DFT results

1. Hf7TaSi8 in Pmmm: PBEsol E_form -0.50 eV per atom
2. GaB5N4P2 in Amm2: LDA (remark: doubtful: it includes the strain energy of another functional's geometry) E_form -0.50 eV per atom
3. Ca3SiO in Pm-3m: PBEsol E_form -1.56 eV per atom
4. ScNbGe4 in F222: PBEsol E_form -0.49 eV per atom
5. ordered InAs0.4Sb0.6 in R3m: PBE E_form -0.15 eV per atom
6. ordered Ge0.5Sn0.5Se2 in Imma: r2SCAN E_form -0.27 eV per atom
7. Zn3Mg4O7 in R-3m, ordering with R-3m symmetry, 14% of pairs unlike: PBEsol E_form -2.21 eV per atom
8. LaGdCuO4 in I4mm: PBE E_form -2.65 eV per atom
9. In2Lu3N5 in C2/m: PBEsol (remark: doubtful: it includes the strain energy of another functional's geometry) E_form -1.29 eV per atom
10. Sr3CaF8 in Pm-3m: PET-MAD-S 1.6 (machine-learned potential) E_form -4.26 eV per atom
11. FeCo in Pm-3m: LDA E_form 0.02 eV per atom
12. HfGeO4 in P-421m: r2SCAN E_form -2.79 eV per atom